We ran PBEsol on Y₇LuAsP₃Te₄ (Cm) (close pair) and found that its DOS within ~0.4 eV of E_F is 0.346 states/eV per atom.

We ran rev-vdW-DF2 on Cd substituting for Mg (8-fold site) in Mg5Au3 (P63/mcm) (1 in 20) (remark: doubtful: it includes the strain energy of another functional's geometry) and found that its substitutional energy is 0.47 eV.

When Ga substituting for Sn in Mg2SnZnO4 (Pm) (1 in 4) is calculated with r²SCAN+D3(BJ)-ATM, the substitutional energy is -0.07 eV.

When Sr₂Ag₄SbAs₃ (C222) is calculated with PBEsol, the DOS within ~0.4 eV of E_F is 0.243 states/eV per atom.

When Ru substituting for Rh in TiVRhGa (F-43m) (1 in 8) is calculated with r²SCAN+rVV10, the substitutional energy is 0.54 eV.

We ran PBEsol on the (001) face of Sc₄AsSe₄ (I4/m) (10.8 Å film) and found that its E_surf is 0.44 J m-2.

We ran r²SCAN+rVV10 on a neutral N interstitial in Ba3CaIr2O9 (P-3m1) (30-atom cell, from the pure elements) (remark: doubtful: it includes the strain energy of another functional's geometry) and found that its formation energy E_f is 2.71 eV.

When Pd substituting for Ni in ilmenite-type NiTiO₃ (1 in 8) is calculated with LDA+U (remark: not the ground state; doubtful: a missing or small moment may come from starting with too little spin, or none), the calculated largest E_g near the Fermi energy is 1.314 eV and the calculated E_gap (HOMO-LUMO) is 0.000 eV.